Computed values

| formula | system | method | remark | result |
|---|---|---|---|---|
| amorphous In-Ga-O with In:Ga = 3:1 | In atom (with a share of the trapped electrons; neighbours O at 2.13, 2.20, 2.21, 2.25 and 2.33 Å; nearest metal In at 3.02 Å; 2.36 Å from the defect) at an O vacancy holding one H (charge -1; as H on metal; the missing O was bonded to 4 In; nearest metals In at 1.7 Å, In at 2.3 Å, In at 2.4 Å, In at 2.7 Å and In at 3.2 Å) | r2SCAN | such values missed their lab check, which had only other elements; a learned potential made the glass; it may ionize in a larger cell; metals trap two of the electrons, and in HSE06 such forms are almost never as stable as charge +1 | ¹¹⁵In C_Q 123 MHz; asymmetry parameter of the nuclear quadrupole interaction 0.53 |
| amorphous In-Ga-Zn oxide (In:Ga:Zn = 4:1:1) | In atom (bonded to 6 O; 2.71 Å from the defect) at an O vacancy holding two H (charge +2; as one H on metal and a hydroxyl; the missing O was bonded to 3 In and 1 Zn; nearest metals In at 2.1 Å, In at 2.3 Å, Zn at 2.3 Å, In at 2.6 Å and Ga at 3.3 Å) | LAK on r²SCAN geometries | such values missed their lab check, which had only other elements; a learned potential made the glass | ¹¹⁵In C_Q -144 MHz |
| amorphous indium gallium zinc oxide with an atomic ratio of In:Ga:Zn = 1:2:1 | In atom (bonded to 5 O; 3.56 Å from the defect) at interstitial H (charge -1; as H on metal; nearest metals Zn at 1.6 Å, Ga at 1.9 Å, Ga at 3.0 Å, Ga at 3.1 Å and Ga at 3.2 Å) | r2SCAN | such values missed their lab check, which had only other elements; a learned potential made the glass; usually not the lowest form at this charge | ¹¹⁵In C_Q 184 MHz; asymmetry parameter of the nuclear quadrupole interaction 0.62 |
| amorphous indium gallium zinc oxide with an atomic ratio of In:Ga:Zn = 5:1:3 | In atom (bonded to 5 O; 3.19 Å from the defect) at an O vacancy holding one H (charge -1; as H on metal; the missing O was bonded to 3 In and 1 Zn; nearest metals In at 2.0 Å, In at 2.0 Å, Zn at 2.3 Å, In at 2.5 Å and In at 3.7 Å) | HSE06 on r²SCAN geometries | such values missed their lab check, which had only other elements; a learned potential made the glass; it may ionize in a larger cell; metals trap two of the electrons, and in HSE06 such forms are almost never as stable as charge +1 | ¹¹⁵In C_Q 259 MHz |
| amorphous In-Zn-O with In:Zn = 1:2 | In atom (bonded to 6 O; 3.68 Å from the defect) at an O vacancy (charge 0; the missing O was bonded to 1 In and 3 Zn; nearest metals Zn at 1.6 Å, In at 1.6 Å, Zn at 2.2 Å, Zn at 2.8 Å and In at 3.3 Å) | r2SCAN | such values missed their lab check, which had only other elements; a learned potential made the glass; it may ionize in a larger cell | ¹¹⁵In C_Q -101 MHz; asymmetry parameter of the nuclear quadrupole interaction 0.80 |
| amorphous In-Zn oxide (In:Zn = 5:1) | In atom (bonded to 6 O; 3.62 Å from the defect) at an O vacancy (charge +2; the missing O was bonded to 4 In; nearest metals In at 2.1 Å, In at 2.4 Å, In at 2.6 Å, In at 3.1 Å and In at 3.1 Å) | LAK on r²SCAN geometries | such values missed their lab check, which had only other elements; a learned potential made the glass | ¹¹⁵In C_Q -229 MHz |
| amorphous indium gallium zinc oxide with an atomic ratio of In:Ga:Zn = 10:1:1 | In atom (bonded to 5 O and 1 H; to 5 O without the defect; 2.08 Å from the defect) at interstitial H (charge -1; as H on metal; nearest metals Zn at 1.9 Å, Ga at 2.0 Å, In at 2.1 Å, In at 3.1 Å and In at 3.1 Å) | HSE06 on r²SCAN geometries | such values missed their lab check, which had only other elements; a learned potential made the glass; usually not the lowest form at this charge; the sign means little, as η is near 1 | ¹¹⁵In C_Q -124 MHz |
| amorphous indium gallium zinc oxide with an atomic ratio of In:Ga:Zn = 2:1:1 | In atom (bonded to 6 O; 3.97 Å from the defect) at an O vacancy with one H 2.3 Å away (charge -1; as H on metal; the missing O was bonded to 1 In, 1 Ga and 1 Zn; the metals nearest to the vacant site are Ga at 1.6 Å, In at 1.8 Å, Zn at 2.6 Å, Zn at 2.9 Å and Ga at 3.4 Å) | HSE06 on r²SCAN geometries | such values missed their lab check, which had only other elements; a learned potential made the glass; metals trap two of the electrons, and in HSE06 such forms are almost never as stable as charge +1 | ¹¹⁵In C_Q 265 MHz |